First-principles data

Within r²SCAN, the (0001) surface of RhCo3 (P63/mmc) (8.1 Å film) is found to have a density of states within about 0.2 eV of the Fermi level of 0.576 states/eV per atom, a spin polarisation near the Fermi level of -61.93 % and a largest spin moment on one atom of 2.086 μB.

Within r2SCAN+rVV10, a chlorine atom occupying a selenium lattice site (Cl_Se) (site 1 of 2) in ordered MoSe0.5Te1.5 (No. 1) (site fraction 1/4) is found to have a lattice constant a of 3.494 Å, a lattice constant b of 6.027 Å, a lattice constant c of 14.41 Å, a mean distance from the doped site to its 3 nearest neighbours of 2.535 Å and a change in volume per atom of 0.431 %.

Within HSE, the (010) surface of Nb5Cr (Cmmm) (20.0 Å film) (remark: doubtful: the k-mesh, or the interpolation on it, may be too coarse) is found to have a work function of 4.65 eV.

Within r²SCAN, an antimony atom occupying a vanadium lattice site (Sb_V) in MoTe4V (No. 164) (site fraction 1/6) (remark: doubtful: the moment doesn't fit the electron count, so bands are partly filled on this k-mesh) is found to have a net spin moment of the cell of 5.75 μB and a largest spin moment on one atom of 1.688 μB.

The (110) surface of Hf2TaAu (P4/mmm) (4.7 Å film) was studied in r²SCAN, where its mean distance to the nearest neighbour equals 2.744 Å, its distance between the film's outermost nuclei equals 2.436 Å and its shortest distance between two atoms equals 2.719 Å.

Within r²SCAN, ordered BaZr0.5Ti0.5O3 (No. 225) is found to have a lattice constant a of 8.191 Å.

An antimony atom occupying a germanium lattice site (Sb_Ge) in Co6Ge2Si (No. 189) (site fraction 1/6) was studied in HSE (remark: doubtful: the cell isn't fully relaxed), where its density of states within about 0.4 eV of the Fermi level equals 0.226 states/eV per atom, its spin polarisation near the Fermi level equals 38.06 %, its net spin moment of the cell equals 27.5 μB and its largest spin moment on one atom equals 1.976 μB.

S substituting for N (site 4 of 7) in Zr2Ti2Cr3N7 (R3m) (4.76% S) was studied in GGA-PBEsol, where its lattice constant a equals 3.071 Å, its lattice constant c equals 50.95 Å, its mean distance from the doped site to its 6 nearest neighbours equals 2.344 Å and its change in volume per atom equals 2.812 %.